Computed values

compound & space group & functional & remark & result \\
\hline
tetragonal Cl6Fe2Ni & I-42d & r2SCAN+U+rVV10 & - & maximum local moment m_max 3.60 Bohr magnetons; magnetisation μ_0M 0.61 T; ferromagnetic stabilization energy relative to the lowest competing magnetic order 1 meV per magnetic atom \\
triclinic BaCoO7P2 & P-1 & r2SCAN+U & - & maximum local moment m_max 2.59 Bohr magnetons; magnetisation μ_0M 0.00 T; ferromagnetic stabilization energy relative to the lowest competing magnetic order -3 meV per magnetic atom \\
cubic Mn3O4Sr & P-43m & r2SCAN+U & - & maximum local moment m_max 4.04 Bohr magnetons; magnetisation μ_0M 0.00 T; ferromagnetic stabilization energy relative to the lowest competing magnetic order -106 meV per magnetic atom \\
trigonal Mn2Te3 & P-31c & r²SCAN & - & maximum local moment m_max 4.18 Bohr magnetons; magnetisation μ_0M 0.70 T; spin polarization ratio at the Fermi energy (absolute value) 94 %; ferromagnetic stabilization energy relative to the lowest competing magnetic order 51 meV per magnetic atom \\
trigonal In3N5Ti2 & P-3 & r²SCAN & the magnetic order is undecided & maximum local moment m_max 0.19 Bohr magnetons; magnetisation μ_0M 0.01 T; spin polarization ratio at the Fermi energy (absolute value) 11 %; ferromagnetic stabilization energy relative to the lowest competing magnetic order 0.0 meV per magnetic atom \\
triclinic BaOTi & P-1 & r²SCAN & - & maximum local moment m_max 0.07 Bohr magnetons; magnetisation μ_0M 0.00 T; spin polarization ratio at the Fermi energy (absolute value) 0.00 % \\
rhombohedral CrRh2Ru2 & R-3m & r²SCAN & - & maximum local moment m_max 2.80 Bohr magnetons; magnetisation μ_0M 0.00 T; spin polarization ratio at the Fermi energy (absolute value) 0.00 %; ferromagnetic stabilization energy relative to the lowest competing magnetic order -368 meV per magnetic atom \\
Sr2LaCu3O6 & Pmma & HSE & - & maximum local moment m_max 0.67 Bohr magnetons; magnetisation μ_0M 0.00 T \\
NiCoSnO5 & Cc & r2SCAN+U+rVV10 & - & maximum local moment m_max 1.06 Bohr magnetons; magnetisation μ_0M 0.15 T; ferromagnetic stabilization energy relative to the lowest competing magnetic order 4 meV per magnetic atom \\
rhombohedral Co5Ge & R32 & r²SCAN & - & maximum local moment m_max 1.83 Bohr magnetons; magnetisation μ_0M 1.45 T; spin polarization ratio at the Fermi energy (absolute value) 69 %; ferromagnetic stabilization energy relative to the lowest competing magnetic order 73 meV per magnetic atom \\
orthorhombic MoO6YZn2 & Pca21 & r²SCAN & the magnetic order is undecided & maximum local moment m_max 0.50 Bohr magnetons; magnetisation μ_0M 0.04 T; spin polarization ratio at the Fermi energy (absolute value) 88 %; ferromagnetic stabilization energy relative to the lowest competing magnetic order -5 meV per magnetic atom \\
LuCo2Tl & Pmma & r²SCAN & the magnetic order is undecided & maximum local moment m_max 1.90 Bohr magnetons; magnetisation μ_0M 0.00 T; spin polarization ratio at the Fermi energy (absolute value) 0.00 %; ferromagnetic stabilization energy relative to the lowest competing magnetic order -4 meV per magnetic atom \\